Relaxed structures from a DFT study of AlH(CH3) adsorbed on Al/Ni-terminated NiAl(110) precovered with 5.3 CH3 per nm²

They can include metastable forms and reference structures, such as a clean host or a free molecule. Learned potentials proposed many of the starting structures, and made any amorphous part.

A slab (Al33C6H19Ni32), relaxed in rev-vdW-DF2 with the first 32 atoms held:
90
Lattice="9.9787 0 0 -3.3262 9.408 0 0 0 22.5" pbc="T T F"
Ni 0 0 6
Al 2.495 0 6
Ni 4.989 0 6
Al 7.484 0 6
Al -0.832 2.352 6
Ni 1.663 2.352 6
Al 4.158 2.352 6
Ni 6.652 2.352 6
Ni -1.663 4.704 6
Al 0.832 4.704 6
Ni 3.326 4.704 6
Al 5.821 4.704 6
Al -2.495 7.056 6
Ni 0 7.056 6
Al 2.495 7.056 6
Ni 4.989 7.056 6
Al 0.832 1.176 8.037
Ni 3.326 1.176 8.037
Al 5.821 1.176 8.037
Ni 8.316 1.176 8.037
Ni 0 3.528 8.037
Al 2.495 3.528 8.037
Ni 4.989 3.528 8.037
Al 7.484 3.528 8.037
Al -0.832 5.88 8.037
Ni 1.663 5.88 8.037
Al 4.158 5.88 8.037
Ni 6.653 5.88 8.037
Ni -1.663 8.232 8.037
Al 0.832 8.232 8.037
Ni 3.326 8.232 8.037
Al 5.821 8.232 8.037
Ni 5.024 0.018 9.987
Al -0.815 2.332 10.004
Ni 6.651 2.345 10.03
Al 4.146 2.364 10.016
Ni 8.309 4.698 10.034
Al -2.491 7.049 10
Ni 0.026 7.031 10.046
Al 2.51 7.037 10.029
Ni 4.991 7.045 10.028
Al 4.199 9.407 10.019
Al 2.503 0.019 10.123
Al 0.839 4.667 10.115
Al 5.791 4.706 10.065
Ni 0.068 0.029 10.155
Ni 3.274 4.658 10.202
Ni 1.668 2.356 10.336
Ni 8.321 1.176 11.962
Ni 3.471 1.3 12.014
Ni -0.156 3.379 12.001
Ni 4.978 3.491 12.011
Al 7.419 3.541 12.023
Al -0.761 5.806 12.048
Ni 6.686 5.903 12
Ni -1.709 8.037 11.996
Ni 3.351 8.239 11.978
Al 0.802 8.337 11.98
Al 5.891 1.113 12.055
Al 4.234 5.871 12.113
Ni 1.649 6.03 12.083
Al 5.756 8.238 12.064
Al 0.934 1.053 12.406
Al 2.383 3.624 12.476
H 1.177 6.019 13.568
C 4.794 1.937 13.696
C 8.561 2.852 13.714
C -1.882 6.591 13.717
Al 2.565 7.253 13.923
H 4.845 2.991 14.049
H 3.851 1.511 14.094
H 8.478 1.806 14.072
H -0.453 3.246 14.099
H 7.116 6.199 14.062
H -1.792 7.621 14.114
H 5.602 1.403 14.24
H 7.776 3.419 14.258
H -1.117 6.004 14.269
C 0.919 0.693 14.42
C 2.347 3.728 14.516
H -3.172 9.351 14.684
H 1.896 0.307 14.756
H 3.128 4.439 14.84
H 1.382 4.138 14.854
H 0.704 1.599 15.004
H 2.521 2.784 15.047
C 2.501 7.495 15.869
H 1.513 7.883 16.171
H 3.262 8.212 16.211
H 2.659 6.544 16.399

A slab (Al33C6H19Ni32), relaxed in rev-vdW-DF2 with the first 32 atoms held:
90
Lattice="9.9787 0 0 -3.3262 9.408 0 0 0 22.5" pbc="T T F"
Ni 0 0 6
Al 2.495 0 6
Ni 4.989 0 6
Al 7.484 0 6
Al -0.832 2.352 6
Ni 1.663 2.352 6
Al 4.158 2.352 6
Ni 6.652 2.352 6
Ni -1.663 4.704 6
Al 0.832 4.704 6
Ni 3.326 4.704 6
Al 5.821 4.704 6
Al -2.495 7.056 6
Ni 0 7.056 6
Al 2.495 7.056 6
Ni 4.989 7.056 6
Al 0.832 1.176 8.037
Ni 3.326 1.176 8.037
Al 5.821 1.176 8.037
Ni 8.316 1.176 8.037
Ni 0 3.528 8.037
Al 2.495 3.528 8.037
Ni 4.989 3.528 8.037
Al 7.484 3.528 8.037
Al -0.832 5.88 8.037
Ni 1.663 5.88 8.037
Al 4.158 5.88 8.037
Ni 6.653 5.88 8.037
Ni -1.663 8.232 8.037
Al 0.832 8.232 8.037
Ni 3.326 8.232 8.037
Al 5.821 8.232 8.037
Ni 5.019 0.027 10.007
Al -0.829 2.345 10.011
Al 4.153 2.369 10.047
Ni -1.667 4.716 10.038
Ni 0.044 7.041 10.038
Al 2.516 7.034 10.04
Ni 5 7.042 10.023
Al -2.485 7.055 9.996
Al -0.842 9.4 10.049
Al 4.169 9.395 10.002
Ni 0.051 0.022 10.119
Ni 6.646 2.333 10.06
Al 0.848 4.682 10.103
Al 5.801 4.697 10.084
Ni 3.287 4.653 10.224
Ni 1.634 2.363 10.259
Ni 8.284 1.128 11.882
Ni 3.304 1.174 11.893
Ni -0.126 3.434 11.989
Al 7.459 3.55 12.037
Al -0.76 5.86 12.03
Ni 6.713 5.952 11.993
Ni -1.692 8.123 11.971
Al 0.811 8.329 12.008
Ni 3.339 8.258 11.994
Ni 5.004 3.473 12.053
Al 4.248 5.877 12.111
Ni 1.659 5.999 12.097
Al 5.75 8.244 12.056
Al 5.827 1.139 12.188
Al 0.848 1.085 12.418
Al 2.429 3.571 12.45
H 1.232 5.941 13.593
C -1.894 6.619 13.695
C 8.593 3.173 13.79
C 5.309 2.209 13.919
Al 2.573 7.232 13.935
H 5.077 3.292 14.064
H -0.351 3.486 14.05
H 7.107 6.225 14.051
H -1.818 7.659 14.068
H 8.457 2.162 14.202
H -1.123 6.053 14.26
C 0.764 0.719 14.43
H 4.491 1.657 14.399
H 7.934 3.859 14.356
H 6.237 2.031 14.486
C 2.433 3.572 14.486
H 6.647 9.375 14.675
H 1.737 0.337 14.777
H 3.199 4.286 14.832
H 2.651 2.598 14.944
H 1.465 3.923 14.874
H 0.538 1.624 15.011
C 2.558 7.408 15.888
H 1.542 7.644 16.244
H 3.231 8.21 16.224
H 2.869 6.469 16.373

A slab (Al33C6H19Ni32), relaxed in rev-vdW-DF2 with the first 32 atoms held:
90
Lattice="9.9787 0 0 -3.3262 9.408 0 0 0 22.5" pbc="T T F"
Ni 0 0 6
Al 2.495 0 6
Ni 4.989 0 6
Al 7.484 0 6
Al -0.832 2.352 6
Ni 1.663 2.352 6
Al 4.158 2.352 6
Ni 6.652 2.352 6
Ni -1.663 4.704 6
Al 0.832 4.704 6
Ni 3.326 4.704 6
Al 5.821 4.704 6
Al -2.495 7.056 6
Ni 0 7.056 6
Al 2.495 7.056 6
Ni 4.989 7.056 6
Al 0.832 1.176 8.037
Ni 3.326 1.176 8.037
Al 5.821 1.176 8.037
Ni 8.316 1.176 8.037
Ni 0 3.528 8.037
Al 2.495 3.528 8.037
Ni 4.989 3.528 8.037
Al 7.484 3.528 8.037
Al -0.832 5.88 8.037
Ni 1.663 5.88 8.037
Al 4.158 5.88 8.037
Ni 6.653 5.88 8.037
Ni -1.663 8.232 8.037
Al 0.832 8.232 8.037
Ni 3.326 8.232 8.037
Al 5.821 8.232 8.037
Ni 1.671 2.34 10.044
Al 4.168 2.345 9.996
Al 9.144 2.326 10.003
Al 0.834 4.719 10.049
Ni 3.322 4.71 10.027
Al 2.492 7.043 10.049
Ni 5.009 7.035 10.01
Ni -3.29 9.382 10.041
Ni 5.041 0.039 10.12
Al 7.514 0.004 10.096
Ni 8.316 4.644 10.091
Al 5.839 4.667 10.08
Al -2.47 7.04 10.076
Ni 0.031 7.095 10.072
Al -0.804 9.392 10.079
Ni 6.642 2.295 10.259
Ni -0.01 3.458 11.941
Al 0.901 1.117 12.049
Ni 3.387 1.236 11.983
Ni 8.453 1.233 12.019
Ni 4.874 3.425 11.97
Al 2.454 3.567 12.023
Al 4.228 5.849 12.021
Al -0.779 5.878 12.015
Ni 6.701 5.877 12.036
Ni 3.371 8.137 11.994
Al 5.819 8.2 12.076
Al 0.841 8.283 12.097
Al 7.442 3.564 12.212
Ni 1.634 5.849 12.19
Ni -1.654 8.208 12.169
Al 5.96 1.068 12.496
C -0.203 1.999 13.697
C 3.518 2.742 13.684
H 1.546 5.572 13.714
H 3.47 1.69 14.041
H -0.134 3.069 13.998
C 7.159 4.618 13.99
H 6.768 5.672 14.006
Al 2.635 7.085 13.962
H 8.818 1.619 14.111
H 4.461 3.164 14.082
H 2.71 3.277 14.228
C -1.881 8.268 14.186
H 0.588 1.484 14.279
C 6.108 1.101 14.534
H 8.114 4.653 14.542
H 6.427 4.06 14.591
H -1.512 7.321 14.609
H -2.915 8.396 14.552
H -1.274 9.082 14.609
H 6.99 0.51 14.826
H 5.229 0.62 14.998
H 6.214 2.099 14.986
C 2.788 7.114 15.918
H 3.035 6.109 16.296
H 3.563 7.813 16.263
H 1.833 7.415 16.378

A slab (Al33C6H19Ni32), relaxed in rev-vdW-DF2 with the first 32 atoms held:
90
Lattice="9.9787 0 0 -3.3262 9.408 0 0 0 22.5" pbc="T T F"
Ni 0 0 6
Al 2.495 0 6
Ni 4.989 0 6
Al 7.484 0 6
Al -0.832 2.352 6
Ni 1.663 2.352 6
Al 4.158 2.352 6
Ni 6.652 2.352 6
Ni -1.663 4.704 6
Al 0.832 4.704 6
Ni 3.326 4.704 6
Al 5.821 4.704 6
Al -2.495 7.056 6
Ni 0 7.056 6
Al 2.495 7.056 6
Ni 4.989 7.056 6
Al 0.832 1.176 8.037
Ni 3.326 1.176 8.037
Al 5.821 1.176 8.037
Ni 8.316 1.176 8.037
Ni 0 3.528 8.037
Al 2.495 3.528 8.037
Ni 4.989 3.528 8.037
Al 7.484 3.528 8.037
Al -0.832 5.88 8.037
Ni 1.663 5.88 8.037
Al 4.158 5.88 8.037
Ni 6.653 5.88 8.037
Ni -1.663 8.232 8.037
Al 0.832 8.232 8.037
Ni 3.326 8.232 8.037
Al 5.821 8.232 8.037
Al 2.524 0.004 10.029
Ni 1.655 2.347 10.032
Al 4.157 2.335 10.005
Al 9.14 2.341 9.988
Al 0.819 4.717 10.031
Ni 3.31 4.705 10.026
Al 2.493 7.034 10.023
Ni 0.057 7.08 10.019
Ni 5.032 0.024 10.114
Al 7.511 0.018 10.145
Al 5.82 4.683 10.073
Ni 8.307 4.657 10.076
Al 7.487 7.043 10.059
Ni 5.023 7.088 10.088
Ni 6.646 9.377 10.092
Ni 6.623 2.32 10.24
Ni -0.027 3.505 11.932
Ni -1.634 8.268 11.931
Ni 3.324 1.203 11.989
Ni 8.431 1.354 12.003
Ni 4.837 3.424 11.973
Al 2.437 3.552 12.021
Al -0.804 5.935 12.007
Al 4.203 5.854 12.004
Ni 6.681 5.901 12.013
Ni 3.271 8.114 11.964
Al 0.873 1.15 12.055
Ni 1.619 5.816 12.131
Al 0.783 8.282 12.119
Al 7.409 3.606 12.194
Al 5.931 1.078 12.447
Al 5.771 8.248 12.414
H 1.598 5.47 13.643
C -0.275 2.099 13.675
C 3.543 2.812 13.692
Al 2.545 7.067 13.936
H -0.161 3.165 13.98
C 7.131 4.66 13.966
H 6.776 5.723 13.983
H 3.487 1.766 14.055
H 8.739 1.757 14.103
H 4.498 3.23 14.07
H 0.505 1.55 14.244
H 2.751 3.365 14.239
C 6.107 8.237 14.432
C 6.104 1.1 14.481
H 8.087 4.675 14.516
H 6.386 4.12 14.569
H -2.795 8.246 14.671
H 6.955 0.466 14.772
H 5.203 0.666 14.947
H 6.265 2.094 14.925
H 5.673 7.326 14.873
H 5.637 9.099 14.929
C 2.701 7.044 15.892
H 3.151 6.094 16.224
H 3.323 7.868 16.268
H 1.707 7.121 16.361

A slab (Al32C5H15Ni32), relaxed in rev-vdW-DF2 with the first 32 atoms held:
84
Lattice="9.9787 0 0 -3.3262 9.408 0 0 0 22.5" pbc="T T F"
Ni 0 0 6
Al 2.495 0 6
Ni 4.989 0 6
Al 7.484 0 6
Al -0.832 2.352 6
Ni 1.663 2.352 6
Al 4.158 2.352 6
Ni 6.652 2.352 6
Ni -1.663 4.704 6
Al 0.832 4.704 6
Ni 3.326 4.704 6
Al 5.821 4.704 6
Al -2.495 7.056 6
Ni 0 7.056 6
Al 2.495 7.056 6
Ni 4.989 7.056 6
Al 0.832 1.176 8.037
Ni 3.326 1.176 8.037
Al 5.821 1.176 8.037
Ni 8.316 1.176 8.037
Ni 0 3.528 8.037
Al 2.495 3.528 8.037
Ni 4.989 3.528 8.037
Al 7.484 3.528 8.037
Al -0.832 5.88 8.037
Ni 1.663 5.88 8.037
Al 4.158 5.88 8.037
Ni 6.653 5.88 8.037
Ni -1.663 8.232 8.037
Al 0.832 8.232 8.037
Ni 3.326 8.232 8.037
Al 5.821 8.232 8.037
Ni 5.005 0.005 10.011
Al -0.814 2.335 10.011
Ni 6.653 2.34 10.034
Al 4.15 2.356 10.02
Ni 8.312 4.702 10.028
Al 7.486 7.048 10.005
Ni 0 7.052 10.006
Al 2.516 7.057 9.992
Ni 5.013 7.053 10.015
Al 4.188 9.405 10.039
Al 0.841 4.663 10.097
Ni 3.303 4.661 10.128
Al 5.803 4.711 10.066
Ni 0.057 0.023 10.157
Al 2.506 0.005 10.151
Ni 1.669 2.337 10.309
Ni 1.716 6.014 11.912
Ni 3.307 8.207 11.947
Ni 8.32 1.199 11.979
Ni 3.479 1.295 12.025
Ni -0.135 3.417 12.004
Ni 4.99 3.505 11.993
Al 7.426 3.555 12.024
Al -0.737 5.828 12.032
Ni 6.668 5.913 12.014
Ni -1.737 8.033 12.009
Al 5.885 1.111 12.067
Al 4.192 5.899 12.116
Al 0.827 8.253 12.07
Al 5.727 8.252 12.076
Al 0.94 1.061 12.397
Al 2.401 3.639 12.387
C 4.747 1.953 13.7
C 8.568 2.835 13.702
C -1.914 6.609 13.697
H 4.822 3.013 14.03
H 7.093 6.189 14.047
H 3.788 1.565 14.104
H 8.496 1.788 14.063
H -0.441 3.234 14.073
H -1.84 7.629 14.123
H -1.134 6.022 14.229
H 5.536 1.411 14.262
H 7.788 3.396 14.258
C 0.985 0.768 14.42
C 2.339 4.034 14.391
H 1.428 4.596 14.65
H 0.191 0.068 14.728
H 1.949 0.336 14.732
H 3.195 4.659 14.693
H 0.839 1.699 14.985
H 2.361 3.115 14.996
